First-principles data

Q: What does DFT (PBEsol) give for Fr2SeS2 (Cmc21, no. 36)?
A: The hole mass (harmonic mean over directions) is 2.538 m_e, the shear modulus (Hill average) is 7.50 GPa, the Young's modulus (Hill average) is 18.93 GPa, the highest zone-centre vibration of the computed cell is 367.8 cm⁻¹, the energy of mixing from Fr2Se3 and Fr2S3 in the Cmc21 structure is -0.188 meV/atom and the Poisson's ratio (Hill average) is 0.262.

Q: What does MGGAC give for In4Ba3O9 (R32, no. 155) (remark: doubtful)?
A: The hole mass (harmonic mean over directions) is 1.602 m_e.

Task: estimate the r2SCAN meta-GGA result for AuYOSe (Cmme, no. 67).
Answer: hole mass (harmonic mean over directions) 0.319 m_e

Q: What does r2SCAN meta-GGA give for SnPb7Te8 (P4/mmm, no. 123)?
A: The hole mass (harmonic mean over directions) is 0.086 m_e.

Q: What does optB88-vdW give for Bi2SnSe5 (P1) (remark: doubtful)?
A: The hole mass (harmonic mean over directions) is 0.599 m_e.

Q: What does DFT (PBEsol) give for NaAgMgSiTe4 (I-4) (remark: doubtful)?
A: The hole mass (harmonic mean over directions) is 0.633 m_e.

Q: What does PBEsol+D3(BJ) give for AgCs5Cl4 (I4/mmm, no. 139)?
A: The hole mass (harmonic mean over directions) is 0.393 m_e.

Q: What does vdW-DF3-opt1 give for Mg3BN3 (P4/mmm, no. 123) (remark: doubtful: the gap is so narrow that the bands may be inverted)?
A: The hole mass (harmonic mean over directions) is 0.781 m_e.